DFT results

With r2SCAN, we obtain for a (10-10)-oriented surface of δ1-MoN a surface energy γ of 1.72 J/m². With r2SCAN+rVV10, we obtain for Ag$_2$Ba$_2$Bi$_2$Mg$_2$PbTe$_6$ in R-3m a magnetization M of 0.00 μB per atom. Calculations on F$_6$Mn$_6$O$_6$Te in R-3 with r2SCAN yield a modulus of rigidity (G) of 37 GPa and an elastic modulus (E) of 99 GPa. Calculations on Ta7C in C2/m with r2SCAN yield a calculated density of 15.90 g/cm³, an energy above the convex hull of competing phases of 91 meV per atom, a cohesive energy E$_c$ of 8.09 eV/atom and a DOS at E$_F$ of 0.73 per eV per atom.